First-principles data

InGaAlN₃ (space group P-4m2) (Pmm2-ordered, unlike-pair fraction 40%) was studied in HSE06 (remark: doubtful: it includes the strain energy of another functional's geometry), where its configurational energy relative to the ordered Pmm2 structure containing 60% unlike pairs equals 3.315 meV/atom.